Simulation summary

| Compound | Space group | Case | Functional | Remark | Electron effective mass [m₀] | expt. |
|---|---|---|---|---|---|---|
| Ca$_2$ZnN$_2$ (calcium zinc nitride) | I4/mmm | - | DFT-PBE | - | 1.22 | - |
| In$_3$AlN$_4$ (indium aluminum nitride) | R$\bar{3}$m | - | DFT-PBEsol | - | 0.12 | - |
| In2AlP3 | I-4m2 | - | DFT (LDA) | - | 0.10 | - |
| wurtzite ZnSe | P63mc | at 1 GPa | DFT-PBE | - | 0.10 | ZnSe (zincblende, F-43m) at ambient pressure: electron mass = 0.14 m_e (300 K) |
| wurtzite AlN | - | +3% [1$\bar{1}$00] uniaxial strain | r2SCAN+D3(BJ) | - | 0.30 | - |
| InGa$_2$P$_2$As | P3m1 | - | DFT-r2SCAN | - | 0.09 | - |
| rock-salt SrSe | Fm$\bar{3}$m | -0.8% [110] uniaxial strain | r2SCAN+D3(BJ) | doubtful | 0.39 | - |
| ScAlN$_2$ (scandium aluminum nitride) | R3m | +0.5% [1$\bar{1}$00] uniaxial strain | DFT-PBEsol | doubtful | 1.69 | - |
| AgRhO$_2$ (silver rhodium oxide) | R$\bar{3}$m | - | mBJ | - | 0.79 | - |
| cuprite Cu$_2$O | - | - | WC | - | 0.94 | electron mass = 0.99 m_e (cuprite, polaron mass, uncorrected) |
| ZrPdSn | F-43m | - | DFT (LDA) | - | 0.53 | - |
| MgHgSeTe | R3m | - | DFT-r2SCAN | - | 0.08 | - |
| Cs$_4$I$_3$Br | Im$\bar{3}$m | - | DFT-PBEsol | - | 0.28 | - |
| AlBN$_2$ | P$\bar{4}$m2 | +4.5% [001]/[100] shear strain | DFT (LDA) | - | 0.42 | - |
| MgS | P63mc | - | BLYP | - | 0.27 | - |
| NaSbN$_2$ | R$\bar{3}$m | - | DFT-r2SCAN | - | 0.21 | - |